{"formula": "α-GaN", "case": "complex formed by H at an interstitial site and a P-on-N substitution, charge +1, Cs symmetry, local vibrational mode: the 5th highest of 6 found about its light atoms, mostly of atoms other than the defect's H, in a phonon gap", "xc": "r2SCAN", "remark": "its lab check passed, but had no case like this; the structure may be metastable in r2SCAN", "harmonic wavenumber [cm-1]": 443, "harmonic wavenumber (D in place of the defect's H) [cm-1]": 436}
{"formula": "a-InGaZnO₄ obtained at a quenching rate of 3 K ps⁻¹", "case": "O atom (neighbours Zn at 1.92 Å (which has 4 O), Zn at 1.96 Å (4 O), In at 2.27 Å (5 O), In at 2.27 Å (6 O); 2.49 Å from the defect) at an O vacancy (charge +2; the missing O was bonded to 2 In and 1 Zn; nearest metals In at 2.2 Å, Zn at 2.5 Å, Ga at 2.9 Å, In at 3.4 Å and Zn at 3.5 Å), spectrum broadened by 1 eV, photon energies calibrated using the experimental ZnO peak", "xc": "LAK with a full core hole on r2SCAN geometries", "remark": "not checked against measurements; a learned potential made the glass", "peak cross-section of the O K-edge absorption (1st of 4 peaks) [Mb]": 0.93, "peak cross-section of the O K-edge absorption (2nd of 4 peaks) [Mb]": 0.78, "peak cross-section of the O K-edge absorption (3rd of 4 peaks) [Mb]": 0.60, "peak cross-section of the O K-edge absorption (4th of 4 peaks) [Mb]": 0.62}
{"formula": "Si₂Cl₆ adsorbate on PtSi(011) with Si termination, indexed with axes b < a < c", "xc": "detailed balance with unit sticking on optB88-vdW//rev-vdW-DF2", "remark": "the same calculation in rev-vdW-DF2 missed its lab check on binding energies", "log10 of the desorption rate constant in s⁻¹ (200 °C)": 10.4, "log10 of the desorption rate constant in s⁻¹ (300 °C)": 11.4, "log10 of the desorption rate constant in s⁻¹ (400 °C)": 12.1}
{"formula": "otherwise H-covered 4H-SiC(11-20)", "case": "band of the Si-H stretch of SiH bonded to three C (mixed with the Si-H stretch of SiH3 bonded to C; the lower in wavenumber of 2 such; 2 modes per cell) at the reacting site after the step SiH4(g) → SiH3* + H* (at two bonded surface atoms (bare Si and bare C)), 1.1 nm² cell", "xc": "r2SCAN+rVV10", "remark": "the product may have lower forms", "harmonic wavenumber (intensity-weighted mean) [cm-1]": 2161, "anharmonic wavenumber (Morse estimate) [cm-1]": 2082, "harmonic wavenumber with D in place of H [cm-1]": 1551}
{"formula": "a single Mo adatom at a B step (with a triangular microfacet) of Cu(111)", "xc": "PBEsol", "remark": "the same calculation in r2SCAN+rVV10 missed its lab check on barriers; the adatom is metastable, as it's lower once it enters or rearranges the surface", "hopping barrier on the upper terrace [eV]": 0.023, "hopping barrier along the step's foot [eV]": 0.252, "barrier for descending the step by a hop, from its upper edge [eV]": 0.712, "Ehrlich-Schwoebel barrier by a hop (descent saddle less terrace saddle) [eV]": 0.709, "barrier for descending the step by exchange, from its upper edge [eV]": 0.059, "Ehrlich-Schwoebel barrier by exchange (descent saddle less terrace saddle) [eV]": 0.056}
{"formula": "Sr + Tl system (two neutral atoms in free space)", "case": "spin treatment: unrestricted, state: lowest found", "xc": "scalar-relativistic r2SCAN", "expectation value of S² (0.35 Å apart)": 0.75, "expectation value of S² (0.4 Å apart)": 3.76, "expectation value of S² (0.45 Å apart)": 8.76, "expectation value of S² (0.5 Å apart)": 8.76, "expectation value of S² (0.6 Å apart)": 8.76, "expectation value of S² (0.7 Å apart)": 0.78}
{"formula": "an adlayer of Al(CH3) on Pt(111)", "case": "1.29 nm² cell", "xc": "RPBE//rev-vdW-DF2", "remark": "not checked against measurements", "mean formation energy per adsorbate (9.3 per nm², against Al(s), CH4(g) and H2(g)) [eV]": -0.76, "mean formation energy per adsorbate (10.1 per nm², against Al(s), CH4(g) and H2(g)) [eV]": -0.56}
{"formula": "gas-phase dissociation ZnCl(OPh) → ZnCl + OPh", "xc": "ωB97M-V//ωB97X-D3(BJ)", "remark": "not checked against measurements", "bond dissociation energy at 0 K [eV]": 2.87}